DFT results

[ωB97X-D3(BJ)] gaseous ZrCp⁻, triplet, anion of: (cyclopentadienyl)zirconium: Zr(center)–C(ligand) distance = 2.448 Å
[ωB97X-D3(BJ)] gaseous ZrMe⁺, triplet, cation of: methylzirconium: Zr-C internuclear distance = 2.120 Å
[PBE0-D3(BJ)] gaseous Zr(tBu)(OMe)3: r(Zr-C) between the central atom and the ligand = 2.249 Å, r(Zr-O) between the central atom and the ligand = 1.924 Å, IAO atomic charge at the Zr centre = 1.52 e, q_Bader(Zr), central atom = 2.49 e
[ωB97X-D3(BJ)] gaseous Zr(vinyl)(OMe)3⁺, doublet, cation of: trimethoxo(vinyl)zirconium: Zr(center)–C(ligand) distance = 2.499 Å, Zr(center)–O(ligand) distance = 1.887 Å, minimum C-Zr-O angle = 102 deg, maximum C-Zr-O angle = 108 deg, smallest angle subtended at zirconium by two bonded oxygen atoms = 113 deg, maximum bond angle θ(O-Zr-O) = 115 deg